First-principles data

| compound | case | functional | remark | result |
|---|---|---|---|---|
| unsupported 10-cation-layer slab model of the rutile (P42/mnm) GeO2 (001) surface | 2×2 slab model with a 78 Å² cross section, 8 H2O added to each of its two faces | r²SCAN+rVV10 | not checked against measurements; sensitive to the arrangement of H | absolute vacuum-level difference between the two surfaces 0.00 eV; ionisation potential shift relative to the clean slab (measured from the bulk valence band maximum, averaged over the two faces) -0.85 eV |
| freestanding (111) film of orthorhombic TiO2 (brookite, space group Pbca) with a thickness of 4 cation layers | 7 adsorbed H2O per face per 74 Å² surface unit cell, indices based on a 9.2 × 5.4 × 5.1 Å unit cell | r²SCAN on r²SCAN+rVV10 geometries | not checked against measurements; some molecules are loosely bound and turn easily; sensitive to the arrangement of H | absolute vacuum-level difference between the two surfaces 0.02 eV |
| unsupported (100) nanosheet comprising 6 cationic layers of c-ZrO2 (Fm-3m) | surface loading of 2 H2O for every 26 Å² of each face | HSE06 on r²SCAN+rVV10 geometries | not checked against measurements; the film left that phase as it relaxed, and what it became depends on the search; sensitive to the arrangement of H | absolute vacuum-level difference between the two surfaces 0.04 eV |
| a free-standing (100) film of 6 cation layers cut from antipolar orthorhombic (Pbca) Hf0.5Zr0.5O2 | indexed on a 10.0 × 5.2 × 5.1 Å cell, Hf and Zr in alternate planes, with 1 HCl taken up on each face per 27 Å² cell | PBEsol on r²SCAN+rVV10 geometries | not checked against measurements; sensitive to the arrangement of H | absolute vacuum-level difference between the two surfaces 0.00 eV |